Simulation summary

- amorphous InGaZnO4, O atom (bonded to 1 In and 2 Ga; 3.59 Å from the defect) at interstitial H (charge -1; as a hydroxyl; nearest metals Ga at 2.4 Å, Zn at 2.6 Å, In at 2.8 Å, Ga at 3.1 Å and Zn at 3.3 Å): LAK on r2SCAN geometries (remark: such values missed their lab check; a learned potential made the glass; metals trap two of the electrons, and in HSE06 such forms are almost never as stable as charge +1; includes a lasting rearrangement of the glass) ¹⁷O quadrupole coupling C_Q (eQV_zz/h) 4.35 MHz